Simulation summary

ZnBa₂O₂Te in P4/mbm, (001) facet by DFT (r2SCAN) -> surface energy 0.5 J/m2
CaRb₂CsH₅ in Immm, (010) facet by r2SCAN+rVV10 -> surface energy 0.3 J/m2
CsSc2ZrTe2 in P4/mmm, (001) surface, another cut by DFT (r2SCAN) (remark: may be polar) -> surface energy 0.6 J/m2
Cu₂AgO₄ in P2₁/c, (111̄) facet by DFT (r2SCAN) -> surface energy 0.6 J/m2
Cs₈N₂₁OH in Pmm2, (110) facet by DFT (r2SCAN) -> surface energy 0.1 J/m2
Cu4Ga3AlTe8 in P-4, (101) surface by r2SCAN+rVV10 -> surface energy 0.6 J/m2
Al₅Ni₄S in I4/mmm, (001) facet, no spin by DFT (r2SCAN) -> surface energy 0.0 J/m2
Ba2Al8S13 in Pm, (110) surface by DFT (r2SCAN) -> surface energy 0.5 J/m2
KMnS2 in I-42d, (112) surface by DFT (r2SCAN) (remark: may be polar) -> surface energy 0.5 J/m2
La₂Sr₂₉O₃₂ in Cmmm, (011) facet by DFT (r2SCAN) -> surface energy 1.3 J/m2
Al₆GaAuLa₈O₂₄ in P1̄, (011) facet by DFT (r2SCAN) -> surface energy 1.1 J/m2
AgCuBa₃ in C2/m, (201̄) facet by r2SCAN+rVV10 -> surface energy 0.3 J/m2
Pt7IrO15F in P31, (0001) surface by DFT (r2SCAN) -> surface energy 1.4 J/m2
ZnY₂Te₄ in Pnma, (101) facet by DFT (r2SCAN) -> surface energy 0.4 J/m2
cubic VSrO₃ in Pm3̄m, (211) facet by DFT (r2SCAN) -> surface energy 1.0 J/m2
CoFe₂ in P4/mmm, (103) facet by DFT (r2SCAN) -> surface energy 2.7 J/m2
Hf₃Si₂As₄ in Pmmn, (001) facet by DFT (r2SCAN) -> surface energy 0.8 J/m2
BaAgCuSiSe4 in I-4, (101) surface by DFT (r2SCAN) (remark: perhaps lowered by a distortion) -> surface energy 0.4 J/m2
C15 ScAl2 in Fd-3m, (110) surface by DFT (r2SCAN) -> surface energy 1.5 J/m2
Ir₂Os in Cmcm, (310) facet by DFT (r2SCAN) -> surface energy 3.0 J/m2
BaZr2Ru3PtAl2 in P4/nmm, (001) surface by DFT (r2SCAN) -> surface energy 0.2 J/m2
CuBiCl₄ in P4₁22, (110) facet by DFT (r2SCAN) -> surface energy 0.1 J/m2
GeSi₄H₂ in P3̄m1, (0001) facet by r2SCAN+D4 -> surface energy 0.1 J/m2
C₈O₁₅S in R3, (213̄1) facet by r2SCAN+rVV10 -> surface energy 0.1 J/m2
SnGa₂ZnN₄ in Pmn2₁, (100) facet by r2SCAN+rVV10 -> surface energy 2.0 J/m2
Y₃CsTe₄ in R3m, (0001) facet by r2SCAN+rVV10 -> surface energy 0.5 J/m2
Ir₄Sr₅As₄Cl₂F₄ in I4/mmm, (001) facet by r2SCAN+rVV10 -> surface energy 0.3 J/m2
GaCuLaCaO₅ in Cm, (011) facet by DFT (r2SCAN) (remark: may be polar) -> surface energy 1.1 J/m2
Fe₂La₃Sb₆ in P2₁/m, (101̄) facet by DFT (r2SCAN) -> surface energy 0.8 J/m2
CoMn₃As₃ in Pnma, (010) facet by DFT (r2SCAN) -> surface energy 0.9 J/m2
K₉BaOC₄N₈F in P2, (101̄) facet by DFT (r2SCAN) (remark: perhaps lowered by a distortion) -> surface energy 0.3 J/m2
Pt₂Co₃La in P6/mmm, (112̄1) facet by DFT (r2SCAN) -> surface energy 1.5 J/m2